Nb5Fe (space group No. 123) | HSEsol (remark: doubtful) | total magnetic moment per atom 0.05 Bohr magnetons per atom
MnS2 (space group No. 205) | TM | total magnetic moment per atom 0.33 Bohr magnetons per atom
YMn2O6 (space group P-31m) | GGA-PBEsol | total magnetic moment per atom 0.56 Bohr magnetons per atom
Ti2Ag4Ni2B (space group No. 139) | r²SCAN | total magnetic moment per atom 0.47 Bohr magnetons per atom
PtMn (space group P4/mmm), +1.6% uniaxial strain along [001] | MVS | total magnetic moment per atom 0.00 Bohr magnetons per atom
Sc4NbV3Si4 (space group No. 121) | r²SCAN | total magnetic moment per atom 0.20 Bohr magnetons per atom
MgCd2CoO4 (space group R3m) | GGA-PBEsol (remark: not the ground state) | total magnetic moment per atom 0.39 Bohr magnetons per atom
TiVMo2O6 (space group R3), +2.4% biaxial strain in the (0001) plane | r2SCAN+D3(BJ)-ATM (remark: doubtful: the cells may be in different spin or electronic states, so their differences needn't come from the stated change) | total magnetic moment per atom 0.52 Bohr magnetons per atom